Computed values

MACE-MPA-0+D3(BJ) (machine-learned potential) predicts that K₂Na₂TiTe₄ (C222, #21) (+2% (100) biaxial strain, out-of-plane dimension fixed) has a strain energy of 2.581 meV per atom and an average of the two in-plane principal stresses (tension taken as positive) of 0.509 GPa.
r²SCAN+rVV10 gives ordered MoS₀.₅Te₁.₅ (P3̄m1, #164) (under biaxial strain of -1% in the (0001) plane) a strain energy of 2.690 meV per atom and an average of the two in-plane principal stresses (tension taken as positive) of -1.857 GPa.
DFT (r2SCAN) gives Mn₂CoAl (F4̄3m, #216) (under biaxial strain of -1.5% in the (110) plane) a strain energy of 6.143 meV per atom and an average of the two in-plane principal stresses (tension taken as positive) of -5.247 GPa.
DFT-LDA predicts that Sn₂PbGeSe₂Te₂ (Pm, #6) (+1.6% (001) biaxial strain, out-of-plane dimension fixed) has a strain energy of 3.889 meV per atom and an average of the two in-plane principal stresses (tension taken as positive) of 1.395 GPa.